Simulation summary

Sm₃RuO₇ (Amm2) by r²SCAN => second-order elastic constant C44 82.2 GPa, second-order elastic constant C55 61.9 GPa, second-order elastic constant C66 99.9 GPa
Na₂LaBr₄ (Imma) by HSE06 => calculated E_g 0.00 eV
C₂₂H₁₄N₄O₄ (P1̄) by r2SCAN+rVV10 => dE_g/dP -106 meV/GPa, calculated bandgap volume deformation potential α_V 1.23 eV, calculated rate of change of the minimum vertical gap with the natural logarithm of volume 1.28 eV, bulk modulus B 11.6 GPa
Na₂GeS₃ (P2₁/c) by r²SCAN => bulk/shear modulus ratio 1.67, v_l 3.88 km s⁻¹, transverse sound velocity 2.24 km s⁻¹, average sound velocity 2.49 km s⁻¹, characteristic Debye temperature Θ 259 K, amorphous limit of the lattice thermal conductivity 0.57 W/m·K